Calculated properties

[DD-PBE0 on HSE06 geometries] wurtzite GaN, (Li_Ga + Mn_Ga) complex, charge 0, spin 1, about Cs symmetry, nucleus: Ga with 4 N at 1.87 to 2.04 Å, 3.21 Å from the atom with the most spin, mean of 2 alike: nuclear quadrupole coupling constant (NQCC) of gallium-69 = -28.6 MHz, local spin population from Voronoi analysis = 0.007 electrons